{"formula": "trigonal Cs₂LiVI₆", "sg": "P-3m1, no. 164", "case": "ε_[0001] = +3%, uniaxial", "xc": "MS0", "density of states within about 0.2 eV of the Fermi level [states/eV per atom]": 0.515, "spin polarisation near the Fermi level [%]": 99.97, "largest spin moment on one atom [μB]": 2.025}
{"formula": "ZrNbS4", "sg": "P2/m", "xc": "HSE06+D3(BJ)", "density of states within about 0.2 eV of the Fermi level [states/eV per atom]": 0.322}
{"formula": "tetragonal Pr₂Fe₂O₃Se₂", "sg": "I4/mmm, no. 139", "case": "-3% equibiaxial strain in (001)", "xc": "DFT-r2SCAN", "density of states within about 0.2 eV of the Fermi level [states/eV per atom]": 0.440, "spin polarisation near the Fermi level [%]": -3.49, "largest spin moment on one atom [μB]": 3.499, "energy relative to the unstrained cell [meV/atom]": 20.67, "mean in-plane stress, positive in tension [GPa]": -6.782}
{"formula": "T′-lanthanum cuprate", "case": "-0.8% equibiaxial strain in (100)", "xc": "optB88-vdW", "density of states within about 0.2 eV of the Fermi level [states/eV per atom]": 0.198}
{"formula": "trigonal ZrTiVN₃", "sg": "P3m1, no. 156", "case": "-4.5% equibiaxial strain in (11-20)", "xc": "DFT-PBEsol", "density of states within about 0.2 eV of the Fermi level [states/eV per atom]": 0.541, "energy relative to the unstrained cell [meV/atom]": 75.47, "mean in-plane stress, positive in tension [GPa]": -28.02}
{"formula": "Ni2AgCu5", "sg": "Pmm2", "case": "-3% uniaxial strain along [100], other dimensions held", "xc": "DFT-r2SCAN", "density of states within about 0.2 eV of the Fermi level [states/eV per atom]": 0.468, "energy relative to the unstrained cell [meV/atom]": 9.614, "uniaxial stress, positive in tension [GPa]": -9.130}
{"formula": "NiAl2", "sg": "Fm-3m", "xc": "DFT-HSE06", "density of states within about 0.2 eV of the Fermi level [states/eV per atom]": 0.333, "mean Fermi velocity [10⁵ m/s]": 11.78}
{"formula": "tetragonal Ru₂CoAl", "sg": "P4/mmm, no. 123", "xc": "rSCAN", "density of states within about 0.2 eV of the Fermi level [states/eV per atom]": 0.770, "mean Fermi velocity [10⁵ m/s]": 3.601, "spin polarisation near the Fermi level [%]": 1.41, "largest spin moment on one atom [μB]": 2.039}
{"formula": "tetragonal HfRhCuZn", "sg": "I-4m2, no. 119", "case": "same cell size and shape as HfRhPtZn", "xc": "DFT-PBEsol", "density of states within about 0.2 eV of the Fermi level [states/eV per atom]": 0.654, "mean Fermi velocity [10⁵ m/s]": 2.844}
{"formula": "rhombohedral TiWCSi", "sg": "R3m, no. 160", "case": "-2.4% equibiaxial strain in (0001)", "xc": "DFT-PBEsol", "density of states within about 0.2 eV of the Fermi level [states/eV per atom]": 0.780, "mean Fermi velocity [10⁵ m/s]": 3.866, "energy relative to the unstrained cell [meV/atom]": 10.91, "mean in-plane stress, positive in tension [GPa]": -5.932}
{"formula": "hexagonal Mg₇Pb", "sg": "P-6m2, no. 187", "xc": "OFR2", "density of states within about 0.2 eV of the Fermi level [states/eV per atom]": 0.437}
{"formula": "CsCl-type iron monosilicide", "case": "ε_[001] = -1%, uniaxial", "xc": "DFT-PBEsol", "density of states within about 0.2 eV of the Fermi level [states/eV per atom]": 0.351, "energy relative to the unstrained cell [meV/atom]": 1.375, "uniaxial stress, positive in tension [GPa]": -4.265}
{"formula": "tetragonal RuNiCuAl", "sg": "P4mm, no. 99", "xc": "rev-vdW-DF2", "density of states within about 0.2 eV of the Fermi level [states/eV per atom]": 0.969, "mean Fermi velocity [10⁵ m/s]": 2.934}
{"formula": "CuCrTe2", "sg": "R-3m", "case": "at 6 GPa", "xc": "TM", "density of states within about 0.2 eV of the Fermi level [states/eV per atom]": 0.342, "mean Fermi velocity [10⁵ m/s]": 5.083, "spin polarisation near the Fermi level [%]": -36.13, "largest spin moment on one atom [μB]": 2.500}
{"formula": "Hf4MoIr3", "sg": "I4/mmm", "xc": "PBEsol+SOC", "density of states within about 0.2 eV of the Fermi level [states/eV per atom]": 0.396}
{"formula": "orthorhombic TaNbPd₄", "sg": "Cmmm, no. 65", "xc": "HSEsol", "density of states within about 0.2 eV of the Fermi level [states/eV per atom]": 0.343}
{"formula": "rhombohedral AlAgF₆", "sg": "R-3, no. 148", "xc": "AM05", "remark": "doubtful: the average over energy may be far from the value at the Fermi level itself, and can even change the other way", "density of states within about 0.2 eV of the Fermi level [states/eV per atom]": 1.319}
{"formula": "WAs", "sg": "I41md", "xc": "rMS-RPBEl", "density of states within about 0.2 eV of the Fermi level [states/eV per atom]": 0.625, "mean Fermi velocity [10⁵ m/s]": 4.186}
{"formula": "tetragonal Co₄Pt₅Cu", "sg": "P4/mmm, no. 123", "case": "+3% biaxial strain in (001), no Poisson relaxation", "xc": "GAM", "density of states within about 0.2 eV of the Fermi level [states/eV per atom]": 1.118, "spin polarisation near the Fermi level [%]": -74.33, "largest spin moment on one atom [μB]": 2.144}
{"formula": "UReB3", "sg": "P63/mmc", "case": "+1.6% uniaxial strain along [11-20]", "xc": "DFT-r2SCAN", "density of states within about 0.2 eV of the Fermi level [states/eV per atom]": 0.688, "energy relative to the unstrained cell [meV/atom]": 4.718, "uniaxial stress, positive in tension [GPa]": 7.992}
{"formula": "hexagonal YCo₂Mg₃", "sg": "P6/mmm, no. 191", "xc": "HSE03", "density of states within about 0.2 eV of the Fermi level [states/eV per atom]": 0.549, "spin polarisation near the Fermi level [%]": -12.41, "elastic constant C11 [GPa]": 42.26, "elastic constant C12 [GPa]": 95.33, "elastic constant C13 [GPa]": 42.46, "elastic constant C33 [GPa]": 104.2}
{"formula": "tetragonal AgInPb₅", "sg": "P4/mmm, no. 123", "xc": "r²SCAN+SOC", "density of states within about 0.2 eV of the Fermi level [states/eV per atom]": 0.484}
{"formula": "tetragonal dizirconium silicide", "sg": "I4/mcm, no. 140", "case": "ε_[110] = +1.2%, uniaxial", "xc": "DFT (LDA)", "density of states within about 0.2 eV of the Fermi level [states/eV per atom]": 0.536}
{"formula": "tetragonal VCuAl", "sg": "P4/nmm, no. 129", "case": "-1.5% biaxial strain in (100), no Poisson relaxation", "xc": "WC", "density of states within about 0.2 eV of the Fermi level [states/eV per atom]": 0.550}
{"formula": "monoclinic Ru₃Ni₂Al₅", "sg": "P2/m, no. 10", "case": "+1.5% biaxial strain in (001), no Poisson relaxation", "xc": "DFT-PBEsol", "density of states within about 0.2 eV of the Fermi level [states/eV per atom]": 0.250, "energy relative to the unstrained cell [meV/atom]": 7.766, "mean in-plane stress, positive in tension [GPa]": 6.508}
{"formula": "hexagonal CrC₂", "sg": "P6/mmm, no. 191", "case": "same cell size and shape as CrB₂", "xc": "PBEsol+SOC", "density of states within about 0.2 eV of the Fermi level [states/eV per atom]": 0.631, "largest spin moment on one atom [μB]": 2.042, "largest orbital moment on one atom, in size [μB]": 0.027}
{"formula": "tetragonal Fe₆AlGe", "sg": "P4/mmm, no. 123", "xc": "DFT-r2SCAN", "density of states within about 0.2 eV of the Fermi level [states/eV per atom]": 0.428, "spin polarisation near the Fermi level [%]": 11.01, "largest spin moment on one atom [μB]": 2.641}
{"formula": "hexagonal Au₅Ag", "sg": "P-62m, no. 189", "xc": "DFT-HSE06", "density of states within about 0.2 eV of the Fermi level [states/eV per atom]": 0.227}
{"formula": "rhombohedral LaYSbBi", "sg": "R3m, no. 160", "xc": "TPSS", "density of states within about 0.2 eV of the Fermi level [states/eV per atom]": 0.153, "mean Fermi velocity [10⁵ m/s]": 5.876}
{"formula": "hexagonal Sr₂PtCu", "sg": "P6₃/mmc, no. 194", "case": "+3% equibiaxial strain in (0001)", "xc": "DFT-r2SCAN", "density of states within about 0.2 eV of the Fermi level [states/eV per atom]": 0.660, "energy relative to the unstrained cell [meV/atom]": 17.55, "mean in-plane stress, positive in tension [GPa]": 2.760}
{"formula": "monoclinic Ga₂Al₂N₃As", "sg": "Cm, no. 8", "xc": "DFT (LDA)", "density of states within about 0.2 eV of the Fermi level [states/eV per atom]": 0.076}
{"formula": "high-temperature cubic Ni₃Sn", "xc": "LAK", "density of states within about 0.2 eV of the Fermi level [states/eV per atom]": 0.724, "mean Fermi velocity [10⁵ m/s]": 4.579}